First-principles data

DFT (PBEsol) run on Ru segregated at the Σ9 (114)[1-10] symmetric tilt grain boundary in fcc Rh, areal solute density 1/1.23 nm⁻² (remark: the same calculation in r2SCAN missed its lab check) finished: segregation energy from a substitutional site in bulk Rh (negative if bound) (most stable site) = -0.06 eV